First-principles data

1. La3Tl3S3TeSe2 [Cm], applied [100]–[010] shear of +1.8%: r2SCAN static ε_r 21.3
2. Mg2SnSiN4 [I-42m]: PBEsol static ε_r 9.6
3. copper(I) tetracyanoborate [P-43m], ε = -4.5% along [001], all other strain components zero: r²SCAN+D4 static ε_r 3.4
4. CsZnAs [C2/m]: PBEsol (remark: doubtful) static ε_r 12.3
5. BaLa2ZnO5 [I4/mcm]: r²SCAN+D3(BJ)-ATM static ε_r 29.4; vs experimental value: static permittivity = 20.3 (ceramic, at microwave frequency)
6. Ga2AlAs3 [C222]: PBEsol (remark: doubtful) static ε_r 14.2
7. Rb2AuBr [R3m]: PBEsol static ε_r 5.9
8. Al5P2As3 [C2]: r2SCAN static ε_r 9.9
9. CaBiAsO6 [P312], +1% biaxial strain in the (11-20) plane: PBEsol static ε_r 12.5
10. calcium selenogallate [I422]: r2SCAN static ε_r 15.0
11. MgGa2SiSb4 [I-42m]: r2SCAN (remark: doubtful) static ε_r 15.0
12. MgIn2SeSTe2 [P1]: r2SCAN static ε_r 9.6
13. NaLiSrSiO4 [I-4], -3% equibiaxial strain in (001): r2SCAN static ε_r 8.6
14. K2CaIBr3 [Cm], +2% strain applied along the [010] axis: PBEsol static ε_r 7.9
15. Rb3CdH5 [I4/mcm], +2.4% equibiaxial strain in (001): r2SCAN static ε_r 9.4
16. Ga5AlN6 [Cmmm]: PBEsol static ε_r 44.4
17. Cs2SnCl4Br2 [C2/m]: PBEsol static ε_r 7.0
18. Be2PN3 [Cmc2_1]: r²SCAN+D3(BJ)-ATM static ε_r 8.6
19. BeZnTe2 [Pmn2_1], +2.4% strain applied along the [001] axis: r2SCAN static ε_r 9.5
20. ZnSiO3 [Amm2]: PBEsol static ε_r 6.1
21. gallium sesquisulfide [I4_1md]: r2SCAN static ε_r 7.2; vs experimental value: Ga2S3 (γ, F-43m): static permittivity = 7.5 (298 K, infrared reflectivity)
22. magnesium carbodiimide [I-4m2]: LDA static ε_r 5.7
23. KLiTa2O6 [Pmm2]: PBEsol static ε_r 47.3
24. Zn2AlBiO6 [R3], -1% biaxial strain in the (11-20) plane: PBEsol (remark: doubtful) static ε_r 16.3